| compound | space group | theory | Mg-projected ⟨ωph⟩ [cm^-1] | Zr-projected ⟨ωph⟩ [cm^-1] | N-projected ⟨ωph⟩ [cm^-1] |
|---|---|---|---|---|---|
| cubic MgZr3N | Pm-3m | r2SCAN | 251 | 155 | 471 |